Simulation summary

r2SCAN gives Al1 Pd4 (No. 87) a formation energy of -0.51 eV per atom.

r2SCAN gives ZnSiAsP (Cc) (temperature: 300) a lattice thermal conductivity along c at 300 K by the Boltzmann equation in r2SCAN of 23.95 W/(m K).